First-principles data

| crystal | system | theory | remark | E_f + Em (lowest formation energy, long-range migration barrier), q = +1 [eV] |
|---|---|---|---|---|
| H_i in a-InGaZnO4 (quench rate 3 K/ps) | model 5 (168 atoms/cell), Fermi level at EC, reservoir ½H2 | DD-PBE0 | a learned potential made the glass; the activation energy is too high, to judge by measurements | 0.72 |